DFT results

Compound  System  Method  Remark  H dissociation energy to an interstitial site 4.9 Å into GaN, E$_{F}$ at E$_{V}$ of GaN (positive if bound) [eV]
Ga dangling bond with three N back-bonds plus an added H atom near the interface between Si$_{3}$N$_{4}$ and the polar faces of GaN  0.6 Å deep in GaN, interface 1, Ga-face (0001) GaN/Si$_{3}$N$_{4}$  HSE06  one site in one model; a lower structure may be missing; a form with H as a separate proton is probably lower; not checked against measurements  -2.95